- InPd7Ge2 (space group I4/mmm, no. 139): r²SCAN reflectance at 450 nm 54 %, reflectance at 550 nm 59 %, reflectance at 633 nm 62 %, reflectance at 650 nm 63 %
- CuPt2Mg3 (space group Cmmm, no. 65): r²SCAN reflectance at 450 nm 64 %, reflectance at 550 nm 70 %, reflectance at 633 nm 73 %, reflectance at 650 nm 74 %
- Zr5H8 (space group I4/m, no. 87): r²SCAN reflectance at 450 nm 45 %, reflectance at 550 nm 49 %, reflectance at 633 nm 51 %, reflectance at 650 nm 51 %
- AlGa4Fe (space group I4/mcm, no. 140): r²SCAN reflectance at 450 nm 62 %, reflectance at 550 nm 62 %, reflectance at 633 nm 62 %, reflectance at 650 nm 61 %
- Ni12Ca2Si7 (space group P-6, no. 174): r²SCAN reflectance at 450 nm 47 %, reflectance at 550 nm 51 %, reflectance at 633 nm 53 %, reflectance at 650 nm 55 %
- CuAgZn4 (space group P4/mmm): r²SCAN reflectance at 450 nm 67 %, reflectance at 550 nm 65 %, reflectance at 633 nm 63 %, reflectance at 650 nm 63 %
- Mg2Ba3P4 (space group C2/m, no. 12): r2SCAN+rVV10 reflectance at 450 nm 35 %, reflectance at 550 nm 33 %, reflectance at 633 nm 31 %, reflectance at 650 nm 31 %
- PaSc2Os3 (space group P-3m1): r²SCAN reflectance at 450 nm 54 %, reflectance at 550 nm 54 %, reflectance at 633 nm 52 %, reflectance at 650 nm 52 %
- Sc2H4S (space group R-3m, no. 166): r²SCAN reflectance at 450 nm 29 %, reflectance at 550 nm 28 %, reflectance at 633 nm 27 %, reflectance at 650 nm 27 %
- ScMg2Pd2Ga (space group Pmc21): r²SCAN reflectance at 450 nm 55 %, reflectance at 550 nm 62 %, reflectance at 633 nm 64 %, reflectance at 650 nm 64 %
- FeNi3Se4 (space group P-43m, no. 215): r²SCAN reflectance at 450 nm 34 %, reflectance at 550 nm 35 %, reflectance at 633 nm 53 %, reflectance at 650 nm 53 %
- Cu4RuSc (space group F-43m, no. 216): r²SCAN reflectance at 450 nm 65 %, reflectance at 550 nm 69 %, reflectance at 633 nm 61 %, reflectance at 650 nm 59 %